First-principles data

ZrPtO$_4$ [I4$_1$md] | WC | volume 11.9 Å³/atom
AgKH$_2$ [R3m] | r2SCAN+D4 (remark: without LO-TO splitting) | top optical phonon 1051 cm-1
Mn$_2$Co$_3$Al [Cmmm], under biaxial strain of +1.5% in the (100) plane | GGA-PBEsol | density of states within about 0.2 eV of the Fermi level 0.451 states/eV per atom | spin polarisation near the Fermi level 86.70 % | largest spin moment on one atom 2.658 μB | energy relative to the unstrained cell 6.647 meV/atom | mean in-plane stress, positive in tension 6.198 GPa
BeZnS2 [I-42d] | HSE | computed smallest direct gap 4.168 eV